OFR2 gives Nb_Pt (site 3 of 3) in tetragonal Pt3Al in P4/mbm (1 in 24) a D(E) averaged from about 0.4 eV below to about 0.4 eV above EF of 0.443 states/eV per atom.
rMS-RPBEl predicts that NbW3S3Se5 in Cm has a D(E) averaged from about 0.4 eV below to about 0.4 eV above EF of 0.301 states/eV per atom.